AlCl3F adsorbate on the Al/Ir-terminated IrAl(110) facet | rev-vdW-DF2 (remark: this method missed its lab check; some starts fell apart, so it may be short-lived) | E_form using solid Al and HCl, HF and H2 gases as references -6.02 eV
amorphous ternary oxide containing gallium and zinc in a mole ratio of 1 to 5, O atom (neighbours Zn at 1.86 Å (which has 4 O), Zn at 1.90 Å (4 O), Zn at 1.93 Å (4 O); 2.78 Å from the defect) at an O vacancy holding one H (charge -1; as H on metal; the missing O was bonded to 4 Zn; nearest metals Zn at 1.8 Å, Zn at 1.8 Å, Zn at 2.2 Å, Zn at 2.7 Å and Zn at 3.3 Å) | DFT (r2SCAN) (remark: not checked against measurements; a learned potential made the glass; metals trap two of the electrons, and in HSE06 such forms are almost never as stable as charge +1; without the cell's charged background, about 0.2 eV higher per unit of positive charge; with the core hole its sign may differ) | O 1s XPS binding energy shift (initial-state approximation) referenced to the mean of all O sites in the defect-free film -0.51 eV | O 1s binding energy shift in the initial-state approximation, relative to the same atom without the defect 0.41 eV
amorphous InGaZnO_x (In/Ga/Zn molar ratio 1/1/2), O atom (bonded to 1 In, 1 Ga and 1 Zn; 2.82 Å from the defect) at an O vacancy holding two H (charge 0; as two H on metals; the missing O was bonded to 2 In and 2 Zn; nearest metals Zn at 1.8 Å, In at 2.2 Å, In at 2.4 Å, Zn at 3.0 Å and Ga at 3.4 Å) | DFT (r2SCAN) (remark: such values missed their lab check; a learned potential made the glass) | C_Q(¹⁷O) 3.01 MHz | quadrupolar asymmetry 0.34
low-density a-InGaZnO4 (ρ = 5.53 g/cm³), O atom (bonded to 1 In, 1 Ga and 1 Zn; 2.69 Å from the defect) at an O vacancy (charge 0; the missing O was bonded to 2 In and 1 Ga; nearest metals Ga at 1.8 Å, In at 1.8 Å, In at 2.7 Å, Ga at 2.9 Å and Zn at 3.3 Å) | LAK on r2SCAN geometries (remark: such values missed their lab check; a learned potential made the glass) | C_Q(¹⁷O) -2.47 MHz
Pt (Fm-3m), Li on Pt's site at the coherent twin boundary on (111) | DFT (r2SCAN) (remark: not checked against measurements) | ΔE_seg (site adjacent to the fault plane, nearest position, negative = segregation favored) 0.055 eV | segregation energy at the lowest-energy site near the fault (negative = bound) -0.030 eV
reaction SiF2(NH3)(g) + e⁻ → SiF2⁺(g) + NH3(g) + 2e⁻ | PBE0-D3(BJ)//ωB97X-D3(BJ) (remark: not checked against measurements) | thermodynamic threshold (T = 0 K) 11.34 eV
gaseous PhOMe, name: anisole | r2SCAN-D4//ωB97X-D3(BJ) (remark: not checked against measurements; the ion is at best metastable) | adiabatic EA (anion relaxes to weakly associated fragments) -0.13 eV | negative-ion vertical detachment energy (ion made up of loosely held fragments) 2.37 eV
the gas-phase dissociative electron attachment e⁻ + Htriaz → (CH3)2CHNN + NHiPr⁻, parent molecule: 1,3-diisopropyltriazene | r2SCAN-D4//ωB97X-D3(BJ) (remark: not checked against measurements) | thermodynamic threshold (T = 0 K) 1.21 eV
β-Si3N4 (0001) surface without adsorbates, surface Si atom (bonded to 3 N; 0.5 Å below the surface's top heavy atom; one of 9 alike) | HSE06 ΔSCF on r2SCAN+rVV10 geometries (remark: its lab check passed, but had no case like this; the surface is metastable, as it has a lower form; less sure, as electrons probably drifted into a level that the hole pulls down) | Si 2p3/2 ionization potential (IP, relative to vacuum, aligned to one experimental line) 107.43 eV | silicon 2p3/2 core-electron binding energy shift (ΔCEBE) from the same level in the substrate 0.61 eV
aqueous HF + HCl etch step that breaks the Si-O bond of the SiO2 model cluster Si(OH)3-OSi(OH)3, associative mechanism, 3 additional explicit waters, preformed etchant complex at 1 mol/L | ωB97M-V/SMD//B3LYP-D4 (remark: this method missed its lab check; in ωB97M-V/SMD it lies below a neighboring minimum, so is no barrier from that side) | TS2 free energy referenced to the free reactants (H-transfer step, T = 25 °C) 24.3 kJ/mol
reaction Ru(tmm)* → Ru* + tmm* on Ru/Si-terminated CsCl-type RuSi(110), tmm: trimethylenemethane | RPBE//rev-vdW-DF2 (remark: this method puts whole depositions too far uphill) | reaction energy at infinite separation of the adsorbed species 0.89 eV
tungsten silicide (WSi2) (I4/mmm, no. 139), C11b, triaxial tension, σ_1 = σ_2 = σ_3 | DFT (r2SCAN) (remark: past the first instability in r2SCAN) | mean stress σ_m in hydrostatic tension at 10% mean normal strain 34.4 GPa | mean stress σ_m in hydrostatic tension at 12% mean normal strain 35.5 GPa | mean stress σ_m in hydrostatic tension at 14% mean normal strain 34.4 GPa
Ga2O3 in the amorphous state, O atom (neighbours Ga at 1.86 Å (which has 4 O), Ga at 1.91 Å (4 O), Ga at 2.03 Å (5 O); 3.89 Å from the defect) at interstitial H (charge -1; as H on metal; nearest metals Ga at 1.6 Å, Ga at 1.9 Å, Ga at 2.8 Å, Ga at 2.9 Å and Ga at 2.9 Å) | HSE06 on r2SCAN geometries (remark: such values missed their lab check; a learned potential made the glass; usually not the lowest form at this charge) | C_Q(¹⁷O) 5.89 MHz | quadrupolar asymmetry 0.62
gas-phase ion-pair formation e⁻ + MoCp2(OMe) → MoCp2⁺ + OCH3⁻ + e⁻ | B2GP-PLYP-D3(BJ)//ωB97X-D3(BJ) (remark: not checked against measurements) | thermodynamic threshold (T = 0 K) 7.23 eV
oxygen atom at a regular site near the amorphous SiO2/amorphous InGaZnO4 interface, structural model 2, 5.7 Å into the amorphous SiO2 from interface 2, total charge +1, reaction: O-H → H on another O, sought towards the channel's middle | HISS + transition-state theory with a kT/h prefactor (remark: one path at one site in one model; not checked against measurements) | zero-point-corrected log10 of the reverse reaction rate in s⁻¹ at 125 °C 9.6 | zero-point-corrected log10 of the reverse reaction rate in s⁻¹ at 400 °C 11.2
tetragonal (P42/nmc) Hf0.5Zr0.5O2 with Mg on 3.12% of the cation sites and compensating vacancies on 1.56% of the O sites, clamped to the polar phase's (111) plane at +2% biaxial strain, in its own lowest orientation, one quasi-random Zr16Hf15MgO63 cell | DFT (r2SCAN) (remark: not checked against measurements; the tetragonal cell is distorted, and is tetragonal only on average) | mean high-frequency relative permittivity 4.78